First-principles data

1. TaC [Fm-3m], Ge_Ta, chemical potentials bounded by the elemental phases or spontaneous vacancy formation, competing compounds not considered: optB86b-vdW on r2SCAN geometries (remark: not checked against measurements) solution energy (Ta-rich, Ge from bulk Ge) 3.76 eV, solution energy (C-rich, Ge from bulk Ge) 3.17 eV